Computed values

Q: What does MACE-MPA-0 (machine-learned potential) give for Au(Ni) (6-fold site) in intermetallic CaNi₅In in C2/m (1 in every 30 substituted)?
A: The substitutional energy is -0.2 eV.

Task: estimate the r2SCAN+rVV10 result for the manganese titanium fluoride MnTiF₆ in Fm-3m (remark: doubtful).
Answer: directional harmonic mean hole mass ⟨1/mh*⟩⁻¹ 1.498 m₀

Q: What does GGA-PBEsol give for Ga₈As₅SeSb₂ in C2 (two solute atoms far from each other) (remark: doubtful)?
A: The defect–defect interaction energy (negative if attractive) is 0.116 eV.

Task: estimate the GGA-PBEsol result for Si(W) in 2H-WS₂ (1 in every 8 substituted) (remark: doubtful: it includes the strain energy of another functional's geometry).
Answer: substitutional energy 3.9 eV